DFT results

1. Sc6Al2CN (Fm-3m, #225): HSE06 electronic density of states near the Fermi level (within about 0.2 eV) 0.260 states/eV per atom
2. CaY3Pt4Cd2 (C2): r²SCAN+SOC electronic density of states near the Fermi level (within about 0.2 eV) 0.522 states/eV per atom
3. TiZrS2Se2 (P-3m1, #164), under an applied pressure of 6 GPa: SG4 electronic density of states near the Fermi level (within about 0.2 eV) 0.224 states/eV per atom
4. Cu2SnO3 (Imm2, #44): HSE06 electronic density of states near the Fermi level (within about 0.2 eV) 0.079 states/eV per atom